Crystal	Space group	Case	Functional	Remark	Result
H diffusion along the coincidence-site-lattice interface between Cu(111) and Ta-terminated WC-structured TaN(0001)	-	lattices matched 4:3 by surface cells, in-plane rotation 30°, TaN lattice strained to fit by -0.6% and -0.6%	r²SCAN	this method missed its lab check; an idealized interface	diffusion activation energy along [-101], including any defect formation 0.48 eV; diffusion activation energy along [1-21], including any defect formation 0.48 eV; minimum activation energy over directions, referenced to bulk diffusion 0.12 eV; activation energy of the triple product sδD_gb minus that of bulk diffusion (easiest direction) -0.50 eV
CH₂OH on CO-precovered Ru(0001) (5.9 CO/nm²)	-	surface cell area 1.02 nm²	r2SCAN+rVV10//rev-vdW-DF2	the same calculation in rev-vdW-DF2 missed its lab check on clean surfaces	formation energy referenced to gas-phase CH₄, H₂O and H₂ 0.56 eV; adsorption energy difference from the bare surface (positive if weaker) -0.18 eV
substitutional P at the Si site near the interface between SiO₂ and the polar faces of 4H-SiC	-	2.3 Å into the amorphous SiO2 from interface 2, the C face, (000-1), of 4H-SiC against SiO2, at a site bonded to 1 C + 3 O	r²SCAN	one site in one model; shallow levels aren't counted; its depth differs with its charge	stable net charge throughout the forbidden gap of the 4H polytype of SiC 1 e
gallium arsenide (GaAs)	-	zinc replacing gallium next to an arsenic vacancy defect, total magnetic moment 1 μB for q = +1 and 0 μB for q = 0, metastable configuration at q = 0	r²SCAN	one charge is never the lowest (negative U); one vibration describes it poorly; one charge would lose its carrier to a band; such barriers missed their lab check, and real ones can be far lower	classical activation energy for electron capture at charge +1, from the CC diagram 0.19 eV
ZrSi2	Cmcm	B migration by the interstitial mechanism, at rest B takes a site of Si and pushes that atom out	r²SCAN	not checked against measurements; an unconverged hop may be higher	Em along [001] (no ZPE) 1.14 eV; ZPE-corrected diffusion barrier along [001] 1.13 eV
Ti₂AlN	P6₃/mmc, No. 194	Cl trapped at a vacancy of Al	RPBE on rescaled r2SCAN geometries	not checked against measurements	common logarithm of the vacancy content per matrix atom that puts half of the Cl in Cl–vacancy complexes at 100 °C -49.3; common logarithm of the vacancy content per matrix atom that puts half of the Cl in Cl–vacancy complexes at 400 °C -27.8; common logarithm of the vacancy content per matrix atom that puts half of the Cl in Cl–vacancy complexes at 800 °C -17.9
α-alumina	R-3c, No. 167	germanium replacing aluminum next to germanium replacing aluminum, charge -1, spin 1/2, about C1 symmetry, nucleus: Ge with 6 O at 1.90 to 2.14 Å, part of the defect and with the most spin	r2SCAN on HSE06 geometries	this charge is never the stable one; the isotropic part lacks core polarization	⁷³Ge isotropic HF parameter a -1468 MHz; ⁷³Ge axial hyperfine parameter b (defined by A∥ = a + 2b) -3.15 MHz
MgZn₇Se₈	F-43m, No. 216	tantalum replacing magnesium, atomically ordered alloy	r2SCAN with HSE06 band edges	-	zero-phonon line for electron capture in charge state +2 1.50 eV; Franck-Condon shift dFC for capture of an electron by a center of charge +2 0.26 eV; mean phonon energy of the q → q − 1 electron-capture transition with q = +2 25 meV; lower-bound estimate of the Huang–Rhys parameter S for electron trapping in charge state +2 10.3; classical barrier height Eb for radiationless electron capture at defect charge +2 1.47 eV; PL FWHM (300 K, electron capture, initial charge +2) 0.28 eV
silicon carbide (SiC)	P6₃mc, No. 186	Fe on Si's site at the C core of the basal 90° Shockley partial, 4H polytype, Burgers vector 1/3⟨1-100⟩, line along ⟨11-20⟩, glide plane (0001), core structure: glide set, with the double-period reconstruction, one defect per 12.3 Å of line	dielectric-dependent r2SCAN hybrid on r2SCAN geometries	the same calculation in r2SCAN missed its lab check in Si	binding energy to the dislocation (positive = attractive) for a mid-gap Fermi level, charge state 0 at the core and -1 in the bulk 0.65 eV
ruthenium interstitial in amorphous Y₂O₃	-	mean over the most stable site of each cell	r²SCAN	not checked against measurements; a learned potential made the glass; charge or spin leaves the guest in some cells	(0/1-) thermodynamic transition level above the valence band edge 3.71 eV
iron interfacial diffusion at the coincidence-lattice interface of Cu(111) against Si₃N₄(0001) in its β phase	-	lattices matched 9:1 by surface cells, in-plane rotation 0°, Si₃N₄ lattice strained to fit by -0.3% and -0.3%	r²SCAN	this method missed its lab check; an idealized interface	diffusion activation energy along [-101], including any defect formation 2.00 eV; diffusion activation energy along [1-21], including any defect formation 2.00 eV
a-La₂Si₂O₇	-	reaction La-O + HBr → La-Br + H-O of one molecule with one La-O bond, site: one bond selected for low TS energy, length: 2.4 Å, attacked La neighbours: 9 O, leaving O neighbours: 1 Si + 2 La, angles to the bond at O: 103°, 134°	r2SCAN+rVV10	this method missed its lab check on reaction energies; a learned potential made the glass; other bonds change too; the search is unsure in glasses with a metal; the molecule falls apart with no barrier; the attacked bond doesn't fully break	Gibbs energy of reaction ΔrG (25 °C, all partial pressures 1 bar) -0.98 eV; Gibbs energy of reaction ΔrG (400 °C, all partial pressures 1 bar) -0.39 eV; Gibbs energy of reaction ΔrG (900 °C, all partial pressures 1 bar) 0.37 eV